r2SCAN with semicore states run on InGaZnO4 in the amorphous state, O atom (bonded to 1 In, 1 Ga and 2 Zn at 1.84 to 2.33 Å), undefected host, quenched structure no. 2 (remark: such values missed their lab check; a learned potential made the glass) finished: C_Q(¹⁷O) = -2.82 MHz